Computed values

ScRh2Cu [Fm-3m, #225] by r2SCAN meta-GGA => εd of occupied Cu states -2.38 eV
Pt2CuCd [P4/mmm, #123] by r2SCAN meta-GGA => εd of occupied Cu states -2.32 eV